ReP4 (Pbca): calculated and measured properties

Density
- calculated, r2SCAN: 6.54 g/cm³
- measured: 6.6 g/cm³ (orthorhombic, 298 K, X-ray density)